Crystal & Space group & Case & Functional & Total magnetic moment difference (cell with one vacancy minus perfect cell) [μB] \\
\hline
tetragonal KHf2N3 & I4/mmm & neutral V_N & DFT-PBEsol & 0.00 \\